A Sn atom (bonded to Ir of the surface) of intact adsorbed SnCl4 on clean Ir(111) surface (surface coverage 0.98 nm⁻²) was studied in r²SCAN on r²SCAN+rVV10 geometries (remark: partly dissociated, with a bond stretched by over 18%; at best metastable, as a reacted form is lower), where its ground-state Bader charge of Sn equals 1.11 e, its net Bader charge of the core-ionized tin atom, core-hole charge included equals 1.14 e and its Bader electrons gained by the adsorbate upon core-hole creation (overestimates the charge transfer) equals 0.91. Within r²SCAN on r²SCAN+rVV10 geometries, a Sn atom (in C2H7OSn; bonded to O and 2 C, and to O of the surface) of the adsorbed product of the step O-SnMe3* + H2O → O-SnMe2(OH)* + CH4 (earlier: SnMe4 binds at O-H and loses Me as CH4) on a-InGaZnO₄ with OH coverage of 6.9 nm⁻² (surface coverage 0.86 nm⁻²) (remark: one small patch, and a learned potential made the glass; the surface is metastable, as it has a lower form; the product may have lower forms) is found to have a ground-state Bader charge of Sn of 1.92 e, a net Bader charge of the core-ionized tin atom, core-hole charge included of 2.12 e and a Bader electrons gained by the adsorbate upon core-hole creation (overestimates the charge transfer) of 0.23.